formula, system, method, remark, result
pristine (110) surface of NiAl, "bis(ethylcyclopentadienyl)ruthenium adsorbed, in-plane cell area 0.92 nm²", r²SCAN+rVV10, not checked against measurements; crowded by its periodic images, "energy of molecular adsorption, with negative values meaning bound -0.92 eV"
"model of the native oxide film on cobalt, wurtzite CoO(0001) with bridging OH at a surface density of 5.7 nm⁻²", "reaction O-H* + Mo(cht)(CO)3 → O-Mo(CO)3(cht·H)* (Mo(cht)(CO)3 = tricarbonyl(cycloheptatriene)molybdenum), 1.40 nm² slab cell, gas phase at 10 Pa", transition-state theory on HSE06-D3(BJ)//r²SCAN+rVV10, "r2SCAN+rVV10 missed its lab check on sticking probabilities; includes a rearrangement of the surface; the adsorbed molecule has a nearly broken bond; the product can fall back, so it assumes a further step that takes 1 s; with estimated vibrations", "log10(r_net / s⁻¹) per site at 150 °C, competing reactions neglected -15.2; log10(r_net / s⁻¹) per site at 250 °C, competing reactions neglected -14.6; log10(r_net / s⁻¹) per site at 350 °C, competing reactions neglected -14.6; log10(r_net / s⁻¹) per site at 450 °C, competing reactions neglected -14.6"
bare W(110), "reaction Hf(NMe2)4 → C8H23HfN4* + H* (by C-H scission; Hf(NMe2)4 = tetrakis(dimethylamido)hafnium) at a full inhibitor layer of (3-aminopropyl)triethoxysilane (bound by APTES → SiC7H18NO2* + C2H5O*; 1.3 per nm²), less one molecule per cell,, 1.48 nm² cell, gas at 10 Pa", transition-state theory on optB88-vdW//r²SCAN+rVV10, not checked against measurements; an unconfirmed saddle; with estimated vibrations, "Arrhenius parameter Ea for the rate constant from the adsorbed state at 250 °C 0.65 eV; base-10 logarithm of the unimolecular rate constant from the adsorbed state in s⁻¹ at 250 °C 6.8; log10 kr (reverse reaction, kr in s⁻¹) at 250 °C 1.9; decadic logarithm of the reaction probability per incident molecule at 250 °C 0.0"
bare Ru(0001), "reaction HfCp2Me2 → C12H15Hf* + H* (by C-H scission; HfCp2Me2 = bis(cyclopentadienyl)dimethylhafnium) at a full inhibitor layer of 3-hexyne (bound by hexyne → C6H9* + ½ H2; 3.2 per nm²), 1.57 nm² cell", r²SCAN+rVV10, "the inhibitors move aside, over an unknown barrier", C–H distance of the forming or breaking bond in the activated complex 1.49 Å; H–Ru distance of the forming or breaking bond in the activated complex 1.65 Å; C–Ru distance of the forming or breaking bond in the activated complex 2.13 Å
"methyl-terminated amorphous SiO2 with residual OH (2.8 Si-CH3 and 1.4 OH per nm²), a model of SiOCH", "reaction O-H* + Ni(dmap)2 → O-Ni(dmap)* + Hdmap (Ni(dmap)2 = bis(1-dimethylamino-2-propoxo)nickel) at a full inhibitor layer of (dimethylamino)trimethylsilane (bound by SiMe3(NMe2) + H* → SiC3H9* + C2H7N; 0.7 per nm²), in-plane cell area 1.45 nm²", r²SCAN+rVV10, not checked against measurements; one patch of a glass that a learned potential made; the slab may have a lower form, "reaction energy to the adsorbed products, relative to the separated reactants -0.14 eV; ΔE_rxn (separated reactants → separated products) 0.87 eV"
β-Si3N4(0001) with 6.0 Cl and 6.0 NH per nm², "tetrakis(ethylmethylamido)hafnium adsorbed, 1.50 nm² cell, gas at 10 Pa", transition-state theory on optB88-vdW//r²SCAN+rVV10, not checked against measurements, "lg θeq for molecular adsorption at 250 °C, with no reactions considered -7.0"
F-terminated amorphous Al2O3 (7.2 F nm⁻²), "HfCl4 adsorbed on a full inhibitor layer of aniline (bound by aniline → aniline*; 0.9 per nm²), in-plane cell area 1.11 nm²", r²SCAN+rVV10, one patch of a glass that a learned potential made; the slab has a lower form, "minimum interatomic distance between Hf of the adsorbed molecule and F of the substrate surface 2.21 Å; vertical position of the precursor's Hf atom relative to the topmost non-hydrogen atom of the unperturbed layer, positive above 0.6 Å; q_Bader of the adsorbed molecule -0.04 e"
bare (111) face of copper, "reaction [C12H28NSi]* + HfCp(NMe2)3 → NMe2* + [C12H28NSi]Hf(C5H5)(NMe2)2* (HfCp(NMe2)3 = (cyclopentadienyl)tris(dimethylamido)hafnium) at a full inhibitor layer of (dimethylamino)dimethyl(octyl)silane (bound by SiMe2(nOct)(NMe2) → SiC12H28N* + ½ H2; 1.3 per nm²), 1.48 nm² slab cell, gas phase at 10 Pa", transition-state theory on r²SCAN+rVV10, "not checked against measurements; the product can fall back, so it assumes a further step that takes 1 s; with estimated vibrations", "log10(r_net / s⁻¹) per site at 150 °C, competing reactions neglected -23.3; log10(r_net / s⁻¹) per site at 250 °C, competing reactions neglected -21.2; log10(r_net / s⁻¹) per site at 350 °C, competing reactions neglected -20.3"